First-principles data

NbMo2CrN4 (space group P-3m1)
functional: LDA
mass per unit volume: 8.657 g/cc
average distance from each atom to its closest neighbor: 2.105 angstrom
length of lattice vector a: 2.816 angstrom
lattice constant c: 10.97 angstrom
mean bond length between the Nb site and its 6 nearest neighbours: 2.229 angstrom

ZrSi5C3Ge3 (space group P3m1)
functional: GGA-PBEsol
volume per atom: 16.3 Å³/atom